HSE06 on r2SCAN geometries gives an In atom (bonded to 6 O; 3.96 Å from the defect) at an O vacancy holding one H (charge -1; as H on metal; the missing O was bonded to 1 In, 1 Ga and 1 Zn; nearest metals Ga at 1.4 Å, In at 1.7 Å, Zn at 2.2 Å, Zn at 3.3 Å and In at 3.5 Å) in InGaZnO₄ in the amorphous phase (remark: such values missed their lab check, which had only other elements; a learned potential made the glass; metals trap two of the electrons, and in HSE06 such forms are almost never as stable as charge +1) a quadrupole coupling C_Q of ¹¹⁵In of -155 MHz.

r²SCAN gives P on the Ni site at the (011) twin boundary in MnP-type NiSi (on a Ni site at a distance of 3.1 Å from the grain boundary plane, 1 solute atom per 0.66 nm² of boundary) (remark: not checked against measurements) a segregation energy from a substitutional site in bulk NiSi (negative if bound) of -0.27 eV.

LAK on r2SCAN geometries gives a Ga atom (neighbours O at 1.85, 1.86, 1.91 and 1.94 Å; H at 1.95 Å; nearest metal In at 2.99 Å; 1.92 Å from the defect) at an O vacancy holding one H (charge 0; as H on metal; the missing O was bonded to 2 Ga and 1 Zn; nearest metals Ga at 1.9 Å, Zn at 1.9 Å, Ga at 2.5 Å, Ga at 3.2 Å and In at 3.4 Å) in a-InGaZnO (In:Ga:Zn = 1:3:2) (remark: not checked against measurements; a learned potential made the glass; the isotropic part lacks core polarization; this form is never the stable one in HSE06) an isotropic ⁶⁹Ga hyperfine coupling of 77.2 MHz, a principal ⁶⁹Ga hyperfine value (smallest in size) of 73.0 MHz, a principal ⁶⁹Ga hyperfine value (middle in size) of 73.0 MHz and a principal ⁶⁹Ga hyperfine value (largest in size) of 85.8 MHz.

HSE gives wurtzite-type Al₀.₇₅Sc₀.₂₅N with yttrium substituted on 12.5% of the cation sites (cell and ions relaxed to zero stress, single Al₃₀Sc₁₂Y₆N₄₈ SQS cell) (remark: the same calculation in r2SCAN+rVV10 missed its lab check) an electromechanical coupling kt² of 21.1 %.

r2SCAN with HSE06 band edges gives a La-for-Al substitution (LaAl) in ordered In₀.₁₂₅Al₀.₈₇₅N (Cm, No. 8) (ordered alloy, Wyckoff position 2a, coordinated by 4 N at an average distance of 1.91 Å, chemical potentials referenced to the elemental phases) (remark: not converged with the cell's size; not checked against measurements) a formation energy with Fermi level in mid gap of 2.45 eV and a most stable charge with Fermi level in mid gap of 0.00 e.

r2SCAN+rVV10 gives the reaction HCl(g) → HCl(surface, split or whole) on HCl-adsorbed GaN(101̄0) (surface density 4.1 HCl nm⁻², no preadsorbed species) (0.99 nm² supercell) (remark: not checked against measurements) a mean reaction energy (from zero up to this coverage) of -3.25 eV and a mean reaction energy (from 3.0 per nm² up to this coverage) of -3.33 eV.

r2SCAN+rVV10 gives a shorted capacitor of polar (Pca21) Hf0.5Zr0.5O2 (001) on W(110) and under Mo(110) (8 cation planes thick, ordered alloy, bcc W and bcc Mo strained to fit the film, abrupt single-domain model, polarization counted from cubic fluorite, polarized away from the top interface) (remark: the same calculation in HSE06 missed its lab check; sensitive to the k-mesh) an electron barrier (interface that the polarization points away from) of 1.68 eV, an electron barrier (interface that the polarization points toward) of 1.89 eV, a hole barrier (interface that the polarization points away from) of 2.93 eV and a hole barrier (interface that the polarization points toward) of 2.73 eV.

r²SCAN gives the Σ55 (9-52)[11-2] symmetric tilt grain boundary in bcc Mo a radius of the largest interstitial hole, to the nearest nucleus of 2.19 Å.

rev-vdW-DF2 predicts that decomposition of adsorbed AlH(CH₃)I to adsorbed AlHI and adsorbed CH₃ on Al-terminated θ-CuAl₂(001) has a Al-C distance in the transition state (breaking bond) of 2.71 Å, a magnitude of the transition state's imaginary frequency (rigid slab) of 70 cm-1, a net Bader charge on the adsorbate in the transition state of -0.73 e and a zero-point correction to the forward barrier of -0.01 eV.

PBEsol ΔSCF on r2SCAN+rVV10 geometries gives a Si atom (in a molecule with no bond to the surface; bonded to 3 Cl and Si; one of 2 alike) of intact adsorbed Si2Cl6 on amorphous SiO2 with 4.1 OH per nm² (coverage 0.69 per nm²) (remark: not checked against measurements; one small patch, and a learned potential made the glass; the surface is metastable, as it has a lower form) a core-level Si 2p3/2 binding-energy shift (relative to Si bonded to 3 Cl and Si in gaseous Si2Cl6) of -0.60 eV.

transition-state theory on ωB97M-V//PBE0-D3(BJ) with Lindemann falloff gives the gas-phase reaction Al(N(CH3)2)2(EtCp) → Al(cyclo[C(CH2CH2)CHCHCHCH])(N(CH3)2) + HN(CH3)2 (remark: this method missed its lab check on main-group rates; a bond opens before this saddle, over an unknown barrier) a log10 of an upper bound on the rate constant in s⁻¹ (300 °C, in 100 Pa of N2) of -2.2.

HSE06 at r2SCAN's lattice predicts that a Si-for-Hf substitution paired with a Sn-for-Hf substitution (SiHf–SnHf) in monoclinic HfO₂ (P2₁/c, No. 14) (charge -2, C1 symmetry, local vibrational mode: the highest of 3, mainly a stretch of O-Si) (remark: its lab check passed, but had no case like this; the structure may be metastable in r2SCAN) has a harmonic wavenumber of 950 cm-1.

HSE06 (partly with r2SCAN force constants) + T-matrix and Boltzmann transport predicts that a Mg-for-Ga substitution (MgGa) in beta-Ga₂O₃ (C2/m, No. 12) (q = -1 defects on Ga(oct) sites at 1E20/cm³, excl. free-carrier scattering, directional avg.) (remark: the same calculation in r2SCAN missed its lab check on dopants that give free carriers; the defect's scattering is probably a little low; probably a little high, from the phonon mesh) has a reduction of the lattice thermal conductivity at 300 K of 3.9 % and an added thermal resistivity at 300 K of 2.5 m K/kW.

PBE0-D3(BJ) on r2SCAN+rVV10 geometries gives the reaction Al-O + H2O → Al-OH + H-O of one molecule with one Al-O bond in amorphous MgAl2O4 (at one 1.78 Å bond picked as typical, with the attacked Al bonded to 4 O, and the leaving O to 3 Al at angles of 112° and 117° to the bond) (remark: a learned potential made the glass; the attacked bond doesn't fully break) a calculated gap of the cell at Γ (in the product) of 5.85 eV.

rev-vdW-DF2//r2SCAN+rVV10 gives the reaction C8H17S* → C8H17* + S* at a full inhibitor layer of 1-octanethiol (bound by OctSH → C8H17S* + ½ H2; 6.1 per nm²) on clean copper (111) surface (surface cell area 1.48 nm²) (remark: r2SCAN+rVV10 missed its lab check on layers' densities and losses) an activation barrier of 1.43 eV.

RPBE at r2SCAN's lattice predicts that a N-for-O substitution (NO) in alpha-Al₂O₃ (R3̄c, No. 167) (charge 0, C2 symmetry, atom: the defect's N, with 4 Al as neighbours) has a single-atom (Einstein) wavenumber (stiffest axis, with all other atoms held) of 702 cm-1.

HSE06 on r2SCAN geometries predicts that an O atom (bonded to 3 In; 2.75 Å from the defect) at an O vacancy holding one H (charge -1; as H on metal; the missing O was bonded to 3 In; nearest metals In at 1.4 Å, In at 1.9 Å, In at 2.3 Å, In at 3.1 Å and In at 3.8 Å) in amorphous In2O3 (remark: such values missed their lab check; a learned potential made the glass; metals trap two of the electrons, and in HSE06 such forms are almost never as stable as charge +1) has a quadrupole coupling C_Q of ¹⁷O of 4.47 MHz.

PBEsol on r2SCAN+rVV10 geometries predicts that a freestanding (111)-oriented ZrO₂ thin film 5 cation layers thick, cut from the ferroelectric orthorhombic Pca2_1 phase (polar axis: c, biaxial strain: -3%, adsorbates per 43 Å² cell: 1 OH⁻ (positive face) + 1 H⁺ (negative face)) (remark: not checked against measurements; rough, as the bare film leaves this phase) has an energy change from the bare film (per pair of charges put on the faces, taking up H2O, negative if favorable) of -1.175 eV.

LDA gives rutile-type TiO₂ with 2 In and 1 Mo substituted on the Ti sublattice per 8-formula-unit cell (Imm2 symmetry, lowest in energy of the configurations tested, relaxed at zero stress, axes as in ideal rutile (a ≤ b)) (remark: the same calculation in PBEsol on the r2SCAN+rVV10 structure missed its lab check) an optical permittivity along a of 6.00, an optical permittivity along b of 6.00 and an optical permittivity along c of 6.74.

scalar-relativistic ωB97M-V predicts that a neutral Sb atom interacting with a neutral W atom in vacuum (lowest-lying state found, central collision (b = 0), energy in the centre-of-mass frame) (remark: not checked against measurements; lacks spin-orbit coupling, which matters here) has a distance of closest approach (at 1 eV) of 2.009 Å, a distance of closest approach (at 3 eV) of 1.927 Å, a distance of closest approach (at 10 eV) of 1.762 Å, a distance of closest approach (at 30 eV) of 1.542 Å and a distance of closest approach (at 100 eV) of 1.253 Å.

transition-state theory on RPBE//r2SCAN+rVV10 predicts that the etch step (*N)2(*NH)SiF + CHF3(g) → (*N)2SiF2···*NH(CHF2) (CHF3 adding across the Si-N back bond (to *NH)) on (0001)-oriented β-Si₃N₄ capped with F and NH at respective areal densities of 6.0 and 6.0 per nm² (cell area 1.50 nm²) (remark: r2SCAN+rVV10 missed its lab check on barriers) has a log10 of the rate of crossing the barrier in s⁻¹ (from the gas at 1 Torr, per free site, 25 °C) of -76.2, a log10 of the rate of crossing the barrier in s⁻¹ (from the gas at 1 Torr, per free site, 250 °C) of -43.4 and a log10 of the rate of crossing the barrier in s⁻¹ (from the gas at 1 Torr, per free site, 600 °C) of -25.8.

transition-state theory on ωB97M-V//r2SCAN+rVV10 predicts that the reaction OH* + BuSH → SBu* + H2O (BuSH = butanethiol) on Si0.5Ge0.5(100), with OH on each dimer's Si and H on its Ge, on alternate sides of the row (cell footprint 1.22 nm², gas pressure set to 10 Pa) (remark: r2SCAN+rVV10 missed its lab check on sticking probabilities; one random arrangement of the alloy; with estimated vibrations) has a Arrhenius activation energy of the reaction from the adsorbed state (250 °C) of 1.44 eV, a log10 of the rate constant of the reaction from the adsorbed state in s⁻¹ (250 °C) of -2.3, a log10 of the reverse rate constant in s⁻¹ (250 °C) of -0.4 and a log10 of the reaction probability per collision (250 °C) of -14.2.

optB88-vdW//rev-vdW-DF2 predicts that the surface reaction SiH₄(ad) → SiH₃(ad) + H(ad) on the Si termination of tetragonal MoSi₂(112) in the presence of preadsorbed Si (16.9 atoms per nm²) (supercell area of 1.24 nm²) (remark: not checked against measurements; the surface itself rearranges; the layer rearranges into a lower form than its reference; the layer has a lower arrangement that the search missed) has a reaction energy (each species adsorbed separately) of -1.31 eV.

r2SCAN+rVV10 predicts that the reaction [C6H6N]* + Ru(dmbd)(CO)3 → [C6H6N]Ru(dmbd)(CO)2* + CO (Ru(dmbd)(CO)3 = tricarbonyl(2,3-dimethylbutadiene)ruthenium) at a full inhibitor layer of aniline (bound by aniline → C6H6N* + ½ H2; 1.9 per nm²) on clean ruthenium (0001) surface (surface cell area 1.57 nm²) (remark: not checked against measurements; from a constrained structure, not a true saddle) has a transition-state energy (relative to the separated reactants) of -0.39 eV and an activation barrier (from the adsorbed state) of 0.49 eV.

r²SCAN predicts that an Al-for-Zr substitution paired with a N-for-O substitution (AlZr–NO) in ordered Hf₀.₅Zr₀.₅O₂ (Pc, No. 7) (ordered alloy, ground-state structure in each charge state) (remark: the supercell may bias an open shell's anisotropy; not checked against measurements) has a slope of the formation energy with tensile biaxial strain in the (001) plane (charge +1, Fermi level at the valence band top) of -2 meV/% and a slope of the formation energy with tensile strain under uniaxial stress along [100] (charge +1, Fermi level at the valence band top) of 4 meV/%.

LAK on r2SCAN geometries gives an O atom (bonded to 1 In and 3 Zn; 4.00 Å from the defect) at interstitial H (charge +1; as a hydroxyl; nearest metals Zn at 2.5 Å, Zn at 2.5 Å, Zn at 2.6 Å, Zn at 2.7 Å and Ga at 3.2 Å) in amorphous In-Ga-Zn oxide (In:Ga:Zn = 1:1:4) (remark: such values missed their lab check; a learned potential made the glass) a quadrupole coupling C_Q of ¹⁷O of -2.59 MHz.

HSE gives an O vacancy near the interface of SiO₂ on polar GaN surfaces (a-SiO₂/GaN(0001̄) N-face, interface 2, 4.1 Å into the a-SiO₂, site bonded to 2 Si) (remark: one site in one model; a metastable level; this method missed its lab check) a vertical level above valence band of GaN (charge +1 to 0) of 2.74 eV, a relaxation energy after the vertical transition (charge +1 to 0) of 1.93 eV and a mass-weighted displacement ΔQ between the charge states (+1/0) of 2.3 amu^½ Å.

r2SCAN+rVV10//rev-vdW-DF2 gives the reaction Ta(N(CH3)2)4N* → Ta(N(CH3)2)3N* + N(CH3)2* on N-terminated ε-TaN(10-11) (remark: the same calculation in rev-vdW-DF2 missed its lab check; no saddle, as the path falls straight to the products) an energy of the proposed path's top above the adsorbed reactant of 0.08 eV.

ωB97X-D3(BJ) gives the gas-phase reaction Si(CH3)2(N(CH3)2)2 + Si(OH)(CH3)(OSiH3)2 → Si(CH3)(OSiH3)2(OSi(CH3)2(N(CH3)2)) + HN(CH3)2 (second reactant: a molecular model of a silanol beside a methyl; surface modeled: a low-k organosilicate) a Si-N distance (reacting bond in the first reactant) of 1.73 Å, a Si-N Mayer bond order (reacting bond in the first reactant) of 1.09, a Hirshfeld charge on the Si in the first reactant of 0.43 e, a H-O distance (reacting bond in the second reactant) of 0.96 Å and a H-O Mayer bond order (reacting bond in the second reactant) of 0.93.

r²SCAN gives the Σ51 (117)[1-10] symmetric tilt grain boundary in rock-salt ZrN (remark: not checked against measurements; the cut leaves faces that lie above the crystal's plain ones) a work of separation of 2.32 J/m².

r²SCAN predicts that interstitial S (Sᵢ) diffusion in RuSi (Pm3̄m, No. 221) (at the highest-energy saddle point for 3D diffusion, S coordinated by 3 Si and 2 Ru) has a Bader charge of S of -1.41 e and a Bader volume of S of 13.7 Å³.

r2SCAN on r2SCAN+rVV10 geometries predicts that an O atom (bonded to H and O, and to Si of the surface) of intact adsorbed H2O2 on bare (100)-oriented silicon surface with asymmetric dimers in a primitive (2×2) pattern (at a coverage of 0.85/nm²) (remark: at best metastable, as a reacted form is lower; less sure, as electrons probably drifted into a level that the hole pulls down) has a Bader charge of O (with the core hole, counting its charge) of -0.67 e and an adsorbate's gain of Bader electrons with the core hole (which overstates the charge transfer) of 0.62.